First-principles data

Formula	System	Theory	Remark	Result
a-SiO2 with 4.1 F/nm²	ligand transfer F* + HCl → Cl* + HF, which hands Cl to a top Si atom (originally bonded to 3 O and 1 F), periodic surface cell, 1.45 nm² in area	rev-vdW-DF2//r2SCAN+rVV10	not checked against measurements; one patch of a glass that a learned potential made	E_ads before reaction (negative = bound) -0.25 eV; ΔE_rxn (separated reactants → separated products) 0.52 eV; energy of the adsorbed product state with respect to the separated reactants 0.28 eV; ΔE_des of the gaseous product 0.24 eV
H-covered Si(001)-2×1 with rebonded SB steps	reaction PH3(g) + H* → PH2* + H2(g) (exchange with a surface group; the two bonds swap partners) at a surface Si atom that is rebonded to a step, 4.73 nm² cell	ωB97M-V//r2SCAN+rVV10 with a CCSD(T) cluster correction	not checked against measurements	E_ads before reaction (negative = bound) -0.32 eV; ΔE_rxn from the separated reactants to the separated products -0.23 eV; pre-desorption reaction energy, from separated reactants to adsorbed products -0.30 eV; energy of desorption of the gaseous product 0.08 eV
hydrogen-terminated (100) surface of Si0.5Ge0.5 (2×1 reconstruction, one H per dimer atom)	reaction Si-H* + GaMe3 → Si-GaMe2* + CH4 (ligand exchange on a hydrogen-ended surface), slab model with a 1.22 nm² lateral cell	HSE06-D3(BJ)//r2SCAN+rVV10	not checked against measurements; one random arrangement of the alloy	E_ads before reaction (negative = bound) -0.60 eV; ΔE_rxn from the separated reactants to the separated products -1.09 eV; pre-desorption reaction energy, from separated reactants to adsorbed products -1.28 eV; energy of desorption of the gaseous product 0.18 eV
F/NH-terminated β-Si3N4(0001) (6.0 F/nm², 6.0 NH/nm²)	ligand transfer F* + BCl3 → Cl* + BFCl2, which hands Cl to a top Si atom (originally bonded to 3 N and 1 F), periodic surface cell, 1.50 nm² in area	HSE06-D3(BJ)//r2SCAN+rVV10	not checked against measurements	E_ads before reaction (negative = bound) -0.42 eV; ΔE_rxn (separated reactants → separated products) -0.06 eV; energy of the adsorbed product state with respect to the separated reactants -0.33 eV; ΔE_des of the gaseous product 0.27 eV